Calculations on BrMoN (space group Cmmm) (at 6 GPa) with PBE yield a density of electronic states g(E) within roughly 0.2 eV on either side of the Fermi level of 0.714 states/eV per atom.
Calculations on Al3PbPd4 (space group R3) with PBE yield a density of electronic states g(E) within roughly 0.2 eV on either side of the Fermi level of 0.212 states/eV per atom.